[r2SCAN+rVV10] bare (100) surface of Si0.5Ge0.5, p(2×2) reconstructed with tilted dimers, etch step (*Ge)2(*SiCl)GeCl → the surface without it + GeCl2(g) (GeCl2 leaving, with its neighbour's Cl; once the site has reacted with 1 Cl2), 1.22 nm² cell (remark: this method missed its lab check on barriers; for the first to leave a perfect terrace; one random arrangement of the alloy; the products lie above the transition state; the saddle covers only part of the step; the saddle may be that of another motion): activation energy Ea = 2.78 eV, overall activation barrier including desorption (largest uphill energy difference from any state to a later one) = 4.72 eV
[RPBE//r2SCAN+rVV10] clean Ni(100) slab, etch step HF(g) → F (on 2 Ni) + H (on 2 Ni) (HF breaking its H-F bond), 0.96 nm² cell (remark: not checked against measurements): activation energy Ea, referenced to the adsorbed state = 0.31 eV, apparent activation barrier relative to the separated reactants = 0.54 eV, activation barrier in the reverse direction = 0.93 eV, Ea,overall (largest rise from any state to a later one) = 0.54 eV
[r2SCAN+rVV10] chlorinated α-Al2O3(0001), with 5.1 terminal Cl and 5.1 bridging OH per nm², reaction O-H* + TiCl4 → O-TiCl3* + HCl (first ligand exchange), 1.37 nm² cell (remark: this method missed its lab check on barriers): forward barrier from the adsorbed state = 2.05 eV, transition state energy ETS referenced to the non-interacting reactants = 1.79 eV, backward barrier from an intermediate = 0.27 eV, largest energy rise from any state to any later state along the reaction coordinate, including product desorption = 2.05 eV
[rev-vdW-DF2//r2SCAN+rVV10] hydroxylated monoclinic HfO2(-111), with 2.3 terminal OH and 2.3 bridging OH per nm², reaction Cr(CO)6 → Cr(CO)5* + CO (neutral ligand's displacement), 1.31 nm² cell (remark: not checked against measurements; a more strongly bound state lies off this path; the barrier may be largely the molecule's release from another site): Ea (relative to the adsorbed state) = 1.56 eV, overall barrier height, largest energy difference between any state and a later, higher one, counting desorption = 1.56 eV
[r2SCAN+rVV10] SiO2 (amorphous, OH surface density 4.1/nm²), etch step (*O)3SiF + HF(g) + MeOH(g) → (*O)2SiF2 + *OH + CH3OH(g) (HF breaking the Si-O back bond, with MeOH as the proton's relay), at the Si that starts bonded to F at 1.58, O at 1.60, O at 1.61 and O at 1.63 Å, whose 1.63 Å bond breaks, 1.45 nm² cell (remark: this method missed its lab check on barriers; one patch of a glass that a learned potential made; one site of one small amorphous model; the reference surface relaxed to a lower form; the surface is metastable, as it has a lower form): forward barrier from the adsorbed state = 0.65 eV, transition state energy ETS referenced to the free reactants = -0.75 eV, Ea,rev (from adsorbed products) = 1.35 eV, overall activation barrier including desorption (largest uphill energy difference from any state to a later one) = 0.72 eV
[HSE06-D3(BJ)//r2SCAN+rVV10] bare Ge(100), with buckled dimers (p(2×2)), reaction H2O → OH* + H* (dissociative adsorption), 1.28 nm² cell (remark: r2SCAN+rVV10 missed its lab check on barriers): Ea (relative to the adsorbed state) = 0.94 eV, relative energy of the transition state (zero = separated reactants) = 0.37 eV, ΔE‡_rev = 1.26 eV
[RPBE//r2SCAN+rVV10] β-Si3N4(0001) surface with 6.0 NH2 groups and 6.0 NH groups per nm², etch step (*N)2(*NH)SiF + HF(g) → (*N)2SiF2···*NH2 (HF adding across the Si-N back bond (to *NH); biaxially strained by -2%), 1.44 nm² cell (remark: r2SCAN+rVV10 missed its lab check on barriers; a lower path may exist): forward barrier from the adsorbed state = 1.71 eV
[r2SCAN+rVV10] hydroxylated wz-ZnO ((10-10)) with surface densities of 3.0 terminal OH, 3.0 bridging OH and 3.0 H2O per nm², reaction O-H* + MgCp2 → O-Mg(C5H5)* + CpH (first ligand exchange), 1.34 nm² cell (remark: this method missed its lab check on barriers; a higher saddle may lie on the way; other bonds change too): Ea (relative to the adsorbed state) = 0.47 eV, relative energy of the transition state (zero = separated reactants) = -0.96 eV, Ea,rev (from adsorbed products) = 0.77 eV, overall barrier height, largest energy difference between any state and a later, higher one, counting desorption = 0.69 eV
[RPBE//r2SCAN+rVV10] clean Si(001)-2×1, reaction SiH2Br2(g) → SiH2Br* + Br* (dissociative adsorption; the two halves go to the two atoms of one dimer) at whichever two nearby dimer atoms give the lowest path (bare Si and bare Si), 2.36 nm² cell (remark: r2SCAN+rVV10 missed its lab check on barriers): Ea (relative to the adsorbed state) = -0.13 eV, Ea,overall (largest energy increase from any state to a later one) = 0.19 eV
[HSE06-D3(BJ)//r2SCAN+rVV10] amorphous AlOF model, ligand transfer F* + Ga(CH3)3 → CH3* + GaF(CH3)2, which hands CH3 to a top Al atom (originally bonded to 4 F and 2 O), 1.39 nm² cell (remark: r2SCAN+rVV10 missed its lab check on barriers; a higher saddle may lie on the way; a lower path may exist; one site of one small amorphous model; the barrier may be largely the molecule's release from another site; the starting site has a lower form): activation energy Ea, referenced to the adsorbed state = 0.86 eV, apparent activation barrier relative to the separated reactants = -0.08 eV, reverse activation barrier relative to the adsorbed products = 0.15 eV
[rev-vdW-DF2//r2SCAN+rVV10] HfF4(100), ligand transfer F* + HCOOH → HCOO* + HF, which hands HCOO to a top Hf atom (originally bonded to 6 F), 1.52 nm² cell (remark: r2SCAN+rVV10 missed its lab check on barriers): activation energy Ea, referenced to the adsorbed state = 1.21 eV, apparent activation barrier relative to the separated reactants = -0.24 eV, reverse activation barrier relative to the adsorbed products = 0.56 eV
[HSE06-D3(BJ)//r2SCAN+rVV10] otherwise clean GaSb(110) surface, reaction Ga(C2H5)2* → GaC2H5* + H* + C2H4(g) (β-hydride elimination; the group's β H atom goes to a surface Ga atom that is three or more bonds from its site) at two bonded surface atoms (Ga-H and Sb-Ga(C2H5)2), 1.58 nm² cell (remark: not checked against measurements): energy barrier = 1.52 eV, Ea,rev (from adsorbed products) = 0.53 eV, overall barrier height, largest energy difference between any state and a later, higher one, counting desorption = 1.64 eV